Calculated properties

Q: What does DFT-r2SCAN give for BiTiNbO6 [P1]?
A: The bandgap pressure coefficient α_P is -19.2 meV/GPa, the calculated band gap volume deformation potential is 2.21 eV and the bulk modulus is 115 GPa.

Task: estimate the DFT-r2SCAN result for trigonal KLaFe(CN)6 [P-31c].
Answer: bandgap pressure coefficient α_P 113 meV/GPa, calculated band gap volume deformation potential -3.43 eV, calculated volume deformation potential of the minimum direct band gap -3.42 eV and bulk modulus 30.4 GPa

Q: What does r2SCAN+rVV10 give for triclinic C5H10N3O4P [P-1]?
A: The bandgap pressure coefficient α_P is -76.0 meV/GPa, the calculated band gap volume deformation potential is 1.30 eV, the calculated volume deformation potential of the minimum direct band gap is 0.60 eV and the bulk modulus is 17.1 GPa.

Q: What does DFT-r2SCAN give for monoclinic La2PdPtO6 [C2/m]?
A: The bandgap pressure coefficient α_P is 8.1 meV/GPa, the calculated band gap volume deformation potential is -1.21 eV, the calculated volume deformation potential of the minimum direct band gap is -1.21 eV and the bulk modulus is 149 GPa.

Task: estimate the DFT-r2SCAN result for TiSnO4 [Cmmm].
Answer: bandgap pressure coefficient α_P 16.9 meV/GPa, calculated band gap volume deformation potential -3.68 eV, calculated volume deformation potential of the minimum direct band gap -3.68 eV and bulk modulus 217 GPa

Q: What does r2SCAN+rVV10 give for tetragonal Na2ZnGe2Se6 [I4/mcm]?
A: The bandgap pressure coefficient α_P is -102 meV/GPa, the calculated band gap volume deformation potential is 2.18 eV, the calculated volume deformation potential of the minimum direct band gap is 2.05 eV and the bulk modulus is 21.3 GPa.

Q: What does DFT-r2SCAN give for monoclinic LaAsS3 [P2_1/m]?
A: The bandgap pressure coefficient α_P is 11.0 meV/GPa, the calculated band gap volume deformation potential is -0.58 eV, the calculated volume deformation potential of the minimum direct band gap is -0.58 eV and the bulk modulus is 53.0 GPa.

Q: What does DFT-r2SCAN give for tetragonal La10S19 [P4_2/n]?
A: The bandgap pressure coefficient α_P is -21.0 meV/GPa, the calculated band gap volume deformation potential is 1.58 eV, the calculated volume deformation potential of the minimum direct band gap is 1.58 eV and the bulk modulus is 75.4 GPa.

Task: estimate the r2SCAN+rVV10 result for monoclinic LaCuSe2 [P2_1/c].
Answer: bandgap pressure coefficient α_P -56.0 meV/GPa, calculated band gap volume deformation potential 3.71 eV, calculated volume deformation potential of the minimum direct band gap 3.71 eV and bulk modulus 66.3 GPa

Q: What does r2SCAN+U+rVV10 give for triclinic C4H8CoO7 [P-1]?
A: The bandgap pressure coefficient α_P is -116 meV/GPa, the calculated band gap volume deformation potential is 3.58 eV, the calculated volume deformation potential of the minimum direct band gap is 3.55 eV, the normalized volume derivative of the magnetic moment, (V/M)(dM/dV) is -0.01 and the bulk modulus is 30.9 GPa.

Q: What does r2SCAN+rVV10 give for orthorhombic C12H14CuN4O4 [Fdd2]?
A: The bandgap pressure coefficient α_P is 3.2 meV/GPa, the calculated band gap volume deformation potential is -0.04 eV, the calculated volume deformation potential of the minimum direct band gap is -0.11 eV and the bulk modulus is 11.5 GPa.

Task: estimate the r2SCAN+U result for tetragonal CrZrF6 [I4/mmm].
Answer: bandgap pressure coefficient α_P -65.8 meV/GPa, calculated band gap volume deformation potential 4.34 eV, calculated volume deformation potential of the minimum direct band gap 3.97 eV, normalized volume derivative of the magnetic moment, (V/M)(dM/dV) 0.06 and bulk modulus 65.9 GPa

Task: estimate the r2SCAN+rVV10 result for orthorhombic K2S3 [Cmc2_1].
Answer: bandgap pressure coefficient α_P 9.9 meV/GPa, calculated band gap volume deformation potential -0.21 eV, calculated volume deformation potential of the minimum direct band gap -0.09 eV and bulk modulus 21.2 GPa

Q: What does DFT-r2SCAN give for orthorhombic BaCuInS3 [Cmcm]?
A: The bandgap pressure coefficient α_P is 55.9 meV/GPa, the calculated band gap volume deformation potential is -3.21 eV, the calculated volume deformation potential of the minimum direct band gap is -3.18 eV and the bulk modulus is 57.4 GPa.

Q: What does r2SCAN+rVV10 give for PrIn2Cl5 [Pnma] (remark: 4f levels left out)?
A: The bandgap pressure coefficient α_P is -191 meV/GPa, the calculated band gap volume deformation potential is 4.46 eV, the calculated volume deformation potential of the minimum direct band gap is 4.64 eV and the bulk modulus is 23.3 GPa.

Task: estimate the r2SCAN+rVV10 result for orthorhombic TaO2Cl [Cmcm].
Answer: bandgap pressure coefficient α_P -51.2 meV/GPa, calculated band gap volume deformation potential 1.82 eV, calculated volume deformation potential of the minimum direct band gap 1.82 eV and bulk modulus 35.6 GPa

Q: What does DFT-r2SCAN give for Pb2YSbO6 [C2/c]?
A: The bandgap pressure coefficient α_P is -15.4 meV/GPa, the calculated band gap volume deformation potential is 1.75 eV, the calculated volume deformation potential of the minimum direct band gap is 1.76 eV and the bulk modulus is 114 GPa.

Task: estimate the DFT-r2SCAN result for tetragonal ordered Cd0.2Zn0.8O [I-4m2].
Answer: bandgap pressure coefficient α_P 3.9 meV/GPa, calculated band gap volume deformation potential -0.55 eV, calculated volume deformation potential of the minimum direct band gap -0.55 eV and bulk modulus 140 GPa

Task: estimate the r2SCAN+rVV10 result for monoclinic RbAgHfTe3 [P2_1/m].
Answer: bandgap pressure coefficient α_P -84.8 meV/GPa, calculated band gap volume deformation potential 2.16 eV, calculated volume deformation potential of the minimum direct band gap 1.92 eV and bulk modulus 25.4 GPa

Task: estimate the r2SCAN+U result for monoclinic CsFeF3 [C2/c].
Answer: bandgap pressure coefficient α_P -11.7 meV/GPa, calculated band gap volume deformation potential 0.67 eV, calculated volume deformation potential of the minimum direct band gap 0.55 eV, normalized volume derivative of the magnetic moment, (V/M)(dM/dV) 0.04 and bulk modulus 57.0 GPa

Q: What does r2SCAN+U give for rhombohedral BiFe(BO3)2 [R-3]?
A: The bandgap pressure coefficient α_P is -4.8 meV/GPa, the calculated band gap volume deformation potential is 0.73 eV, the calculated volume deformation potential of the minimum direct band gap is 0.63 eV, the normalized volume derivative of the magnetic moment, (V/M)(dM/dV) is 0.03 and the bulk modulus is 152 GPa.

Task: estimate the DFT-r2SCAN result for rhombohedral B6Sb [R-3m].
Answer: bandgap pressure coefficient α_P 23.6 meV/GPa, calculated band gap volume deformation potential -3.91 eV, calculated volume deformation potential of the minimum direct band gap -5.59 eV and bulk modulus 166 GPa

Task: estimate the DFT-r2SCAN result for Zn3WN4 [I-42m].
Answer: bandgap pressure coefficient α_P 11.8 meV/GPa, calculated band gap volume deformation potential -1.92 eV, calculated volume deformation potential of the minimum direct band gap -1.67 eV and bulk modulus 163 GPa

Q: What does DFT-r2SCAN give for triclinic Ba3Ga3N5 [P-1]?
A: The bandgap pressure coefficient α_P is 48.4 meV/GPa, the calculated band gap volume deformation potential is -4.50 eV, the calculated volume deformation potential of the minimum direct band gap is -5.01 eV and the bulk modulus is 92.9 GPa.

Q: What does DFT-r2SCAN give for rhombohedral La6RhO12 [R-3]?
A: The bandgap pressure coefficient α_P is -4.5 meV/GPa, the calculated band gap volume deformation potential is 0.58 eV, the calculated volume deformation potential of the minimum direct band gap is 0.58 eV, the normalized volume derivative of the magnetic moment, (V/M)(dM/dV) is 0.04 and the bulk modulus is 128 GPa.

Task: estimate the r2SCAN+rVV10 result for monoclinic BaSe2 [C2/c].
Answer: bandgap pressure coefficient α_P -28.3 meV/GPa, calculated band gap volume deformation potential 0.97 eV, calculated volume deformation potential of the minimum direct band gap 0.99 eV and bulk modulus 34.3 GPa

Task: estimate the r2SCAN+rVV10 result for orthorhombic BaGeSe2 [Pmc2_1].
Answer: bandgap pressure coefficient α_P -11.0 meV/GPa, calculated band gap volume deformation potential 0.43 eV, calculated volume deformation potential of the minimum direct band gap 1.08 eV and bulk modulus 38.9 GPa

Q: What does DFT-r2SCAN give for orthorhombic YRhO3 [Cmcm]?
A: The bandgap pressure coefficient α_P is 6.6 meV/GPa, the calculated band gap volume deformation potential is -1.42 eV, the calculated volume deformation potential of the minimum direct band gap is -1.42 eV and the bulk modulus is 215 GPa.

Task: estimate the DFT-r2SCAN result for monoclinic SrMg3(P2O7)2 [P2_1/c].
Answer: bandgap pressure coefficient α_P 47.4 meV/GPa, calculated band gap volume deformation potential -4.39 eV, calculated volume deformation potential of the minimum direct band gap -4.39 eV and bulk modulus 92.7 GPa

Task: estimate the DFT-r2SCAN result for Bi2S6O21 [P-1].
Answer: bandgap pressure coefficient α_P 83.4 meV/GPa, calculated band gap volume deformation potential -2.42 eV, calculated volume deformation potential of the minimum direct band gap -2.51 eV and bulk modulus 29.0 GPa

Q: What does DFT-r2SCAN give for LaPO4 [P6222]?
A: The bandgap pressure coefficient α_P is 84.9 meV/GPa, the calculated band gap volume deformation potential is -8.18 eV, the calculated volume deformation potential of the minimum direct band gap is -8.16 eV and the bulk modulus is 96.4 GPa.
Measurements on LaPO4 (monazite, P21/c) find a bulk modulus of 99 GPa.

Task: estimate the r2SCAN+rVV10 result for rhombohedral MnP2S6 [R3].
Answer: bandgap pressure coefficient α_P 24.1 meV/GPa, calculated band gap volume deformation potential -0.53 eV, calculated volume deformation potential of the minimum direct band gap -0.01 eV, normalized volume derivative of the magnetic moment, (V/M)(dM/dV) 0.35 and bulk modulus 22.0 GPa